Computed values

crystal & space group & theory & remark & highest Γ-point phonon frequency [1/cm] \\
\hline
triclinic NaCuHgHfSSe₃ & P1 & r²SCAN & without LO-TO splitting & 354 \\
tetragonal Nb₄N₅ & I4/m & r²SCAN & without LO-TO splitting & 654 \\